Computed values

r²SCAN gives the point defect Ag(Pd) in V2CoPd in P4/mmm, tetragonal (1 out of 8) an energy of substitution of 1.30 eV.

HSE gives the point defect Ni(Cu) in Mn2Pd5Cu in I4/mmm, tetragonal (1 out of 4) an energy of substitution of -0.04 eV.

r²SCAN predicts that Sc substituting for Sr in Sr2RuRhO6 in R-3 (1 in 6) (remark: doubtful: it includes the strain energy of another functional's geometry) has an energy of substitution of -0.93 eV.

HSE predicts that the point defect P(Se) in Pb4SSeTe2 in R-3m, rhombohedral (1 out of 4) has an energy of substitution of 2.11 eV.

r²SCAN gives a vanadium-for-Sb substitution in Sb2Se2Te in R-3m, rhombohedral (1 out of 14) (remark: doubtful: it includes the strain energy of another functional's geometry) an energy of substitution of -1.28 eV.

r²SCAN gives the point defect Nb(Hf) in Hf2Zr7 in P-62m, hexagonal (1 out of 6) an energy of substitution of 0.40 eV.

BEEF-vdW gives the point defect Se(Cl) in Ba2AuO2Cl in R-3m, rhombohedral (1 out of 7) (remark: doubtful: it includes the strain energy of another functional's geometry) an energy of substitution of 2.88 eV.

r2SCAN+rVV10 predicts that the point defect Cd(Pd) (next to 12 Pd) in TiPd7 in C2/m, monoclinic (1 out of 28) has an energy of substitution of -0.92 eV.

SevenNet-0 (machine-learned potential) predicts that the point defect Hg(In) (9-fold site) in Sr2In3 in C2/m, monoclinic (1 out of 18) has an energy of substitution of -0.18 eV.

r²SCAN gives the point defect Ta(Hf) in Hf3Si in Pm-3n, cubic (1 out of 24) an energy of substitution of 0.12 eV.

HSE predicts that Sb substituting for V in C15 TaV2 in Fd-3m (1 in 16) has an energy of substitution of -1.28 eV.

r2SCAN+D3(BJ) predicts that Al substituting for Sn in ZrSnS2Se2 in P-3m1 (1 in 4) (remark: doubtful) has an energy of substitution of -0.67 eV.